DFT results

We ran LDA on Cu₃Ni in Cmmm, orthorhombic and found that its density of states within about 0.2 eV of the Fermi level is 0.531 states/eV per atom and its mean Fermi velocity is 4.769 10⁵ m/s.

When A15 GaV₃ is calculated with OFR2, the density of states within about 0.2 eV of the Fermi level is 1.756 states/eV per atom.